formula	space group	theory	result
triclinic CsTl2(CO3)2	No. 2	r2SCAN	mean atoms-in-molecules (AIM) charge on Cs 0.91 e; mean atoms-in-molecules (AIM) charge on Tl 0.95 e; mean atoms-in-molecules (AIM) charge on C 2.33 e; mean atoms-in-molecules (AIM) charge on O -1.25 e
BiNi2InO6	R3	r2SCAN+U	convex hull distance ΔE_hull 0.0 meV atom⁻¹; D_calc 7.70 g/cm3; formation enthalpy with spin-orbit coupling -1.299 eV per atom
trigonal TlMnInBr6	No. 163	r2SCAN+U+rVV10	abs(C_Q) for Br 156 MHz; highest NQR transition frequency for Br 88.5 MHz
Lu2Os2Si2C	C2/m	r2SCAN	shortest Os–C bond length 1.88 Å; shortest Os–Si bond length 2.37 Å; shortest Lu–C bond length 2.60 Å